Computed values

the C16H12CdCl2N4O2 (10-1) surface (space group #15) (top layer H, then H (out of CH), half a plane of C, C (out of CH), H (out of CH), half a plane of C, C (out of CH), H and C, from the bulk band edges) was studied in DFT-HSE06, where its valence band maximum below the vacuum level equals 5.89 eV. the AgAuS4 (102) surface (space group #13) (top layer 2 S, then AgAu, from the bulk band edges) was studied in DFT-HSE06, where its valence band maximum below the vacuum level equals 6.07 eV. A (0001)-oriented surface of nickel(III) fluoride (NiF3) (space group #148) (top layer half a plane of Ni, then 3 F, from the bulk band edges) was studied in DFT-HSE06 (remark: The electron affinity lies outside the usual range, so it may be wrong), where its valence band maximum below the vacuum level equals 11.36 eV. Within DFT-r2SCAN, the (101) surface of Zn2SiO4 (space group I-42m) (ending in O over Zn, from the bulk band edges) is found to have a valence band maximum below the vacuum level of 7.45 eV. the Ca2InRhO6 (001) surface (space group #14) (top layer O, then Ca2O, from the bulk band edges) was studied in DFT-HSE06, where its valence band maximum below the vacuum level equals 5.05 eV. the AgPdAuF6 (110) surface (space group #102) (top layer F, then 2 F, from the bulk band edges) was studied in DFT-r2SCAN, where its valence band maximum below the vacuum level equals 7.29 eV. Within DFT-r2SCAN, a (001)-oriented surface of magnesium aluminium oxide (MgAl2O4) (space group #63) (top layer half a plane of O, then Al, from the bulk band edges) is found to have a valence band maximum below the vacuum level of 7.57 eV. Within DFT-HSE06, the (11-2) surface of C3H6N7NaO2 (space group C2/c) (ending in H (out of Na2H6) over H2O (out of CH2NO2), N (out of HN2), N, C (out of CN2), CN, 2 N (out of CN2), HN (out of HN2), CHNO2 (out of CH2NO2) and Na2H6, from the bulk band edges) is found to have a valence band maximum below the vacuum level of 7.27 eV.